## AgAl3Pd (space group P3m1)
r2SCAN+SOC results
remark: doubtful: it includes the strain energy of another functional's geometry
E_mix (ref. Ag2Al3 and Pd2Al3, both P-3m1): -38.40 meV per atom